Computed values

- wurtzite magnesium selenide, Mg self-interstitial: r2SCAN+rVV10 with HSE06 band edges (remark: further charges may be stable) number of unpaired electrons per defect of charge +2 0.00, number of unpaired electrons per defect of charge +1 1